{"formula": "TaLaN₂O", "sg": "#69", "case": "+3% uniaxial strain parallel to [100]", "xc": "vdW-DF-cx", "conduction-band effective mass [mₑ]": 0.34}
{"formula": "LaIr2Al2", "sg": "I4/mmm", "xc": "HSE06 hybrid DFT", "remark": "without LO-TO splitting", "top zone-centre optical mode [cm-1]": 371}
{"formula": "ScBr₂I", "sg": "#194", "xc": "HSE06 hybrid DFT", "computed band gap [eV]": 0.00}
{"formula": "Sb₄Se₃", "sg": "#166", "xc": "DFT-LDA", "remark": "doubtful: it includes the strain energy of another functional's geometry", "E_f [eV/atom]": -0.18}